Simulation summary

crystal	space group	system	method	remark	result
2H-aluminum nitride	-	Mg–Y defect pair (MgAl–YAl), charge +1, spin 1, about C1 symmetry, nucleus: Y with 5 N at 2.14 to 2.83 Å, part of the defect, 2.19 Å from the atom with the most spin	HSE06 hybrid DFT	-	net spin on the atom (in its Voronoi cell) 0.055 electrons; net s spin on the atom (in its PAW sphere) 0.002 electrons; net p spin on the atom (in its PAW sphere) 0.070 electrons; net d spin on the atom (in its PAW sphere) 0.065 electrons; net f spin on the atom (in its PAW sphere) 0.008 electrons
reactant complex of the gas-phase protolysis Co(acac)2 + CH3OH → Co(CH3O)(acac) + Hacac	-	quartet; Hacac: acetylacetone (enol), acac: acetylacetonate	ωB97X-D3(BJ)	-	H-O distance (bond that the reaction forms) 1.97 Å; H-O Mayer bond order (bond that the reaction forms) 0.04
HfO<sub>2</sub>/SiO<sub>2</sub> on strained Si<sub>0.5</sub>Ge<sub>0.5</sub>(001) with the in-plane lattice constant of Si	-	model's 2 Hf atoms bonded to five O in the amorphous HfO2 in a stack	PBEsol on HSE06 geometries	atoms' shifts narrowly missed their lab check; one small model of the interface; the alloy is an ordered stand-in; the frozen core made Hf's shifts 21% too large in test molecules	mean initial-state Hf 4f binding-energy shift (relative to the mean line inside the amorphous HfO2) 0.11 eV; lowest initial-state Hf 4f binding-energy shift (relative to the mean line inside the amorphous HfO2) -0.18 eV; highest initial-state Hf 4f binding-energy shift (relative to the mean line inside the amorphous HfO2) 0.39 eV
orthorhombic Hf0.5Zr0.5O2(100) on amorphous SiO2	-	added Al atom (bonded to 4 O at 1.77 to 1.83 Å; 1.7 Å into the orthorhombic Hf0.5Zr0.5O2 from the interface) at an O vacancy with 2 Al in place of Hf and Zr beside it (charge 0; 1.1 Å into the orthorhombic Hf0.5Zr0.5O2 from the interface) in a stack	HSE06 hybrid DFT	one small model of the interface; the alloy is an ordered stand-in	intrinsic-atomic-orbital (IAO) charge of Al (ground state) 1.28 e
tetragonal ordered Mg<sub>0.5</sub>Zn<sub>0.5</sub>Se	P-4m2, tetragonal	Nb atom occupying a Mg lattice site (NbMg), an ordered alloy	G0W0 from r2SCAN + r2SCAN+rVV10 relaxation energies	less sure for a partly filled d or f shell; a charge may not be stable; an unsure finite-size correction; the host's gap may be too narrow; not converged with the cell's size; not checked against measurements	transition level above valence band (+3/+2) 0.60 eV
lone oxygen adatom on monolayer MoTe<sub>2</sub>	-	-	transition-state theory on r2SCAN+rVV10	this method missed its lab check on barriers	rate per path of hopping in the easiest direction (25 °C) 0.00041 s⁻¹; rate per path of hopping in the easiest direction (100 °C) 0.64 s⁻¹; rate per path of hopping in the easiest direction (250 °C) 2900 s⁻¹; rate per path of hopping in the easiest direction (400 °C) 310000 s⁻¹
Pd substituted at the Ru position in non-crystalline Ru<sub>50</sub>Ti<sub>50</sub>	-	mean over sites	RPBE on r2SCAN geometries	the same calculation in r2SCAN missed its lab check; a learned potential made the glass; sites were chosen for an easy hop of the host's atom	activation energy of the vacancy hop relative to Ru's own (barrier difference less binding) -0.33 eV
periodic bulk crystal of Cr<sub>2</sub>O<sub>3</sub>	R-3c	etch reaction 1/2 Cr2O3(s) + 3 HCOOH(g) → Cr(HCOO)3(g) + 1.5 H2O(g)	ωB97M-V//r2SCAN+rVV10	only r2SCAN+rVV10 has a lab check's verdict; the last uptake includes an O atom's return to its site	overall reaction energy per atom removed 0.85 eV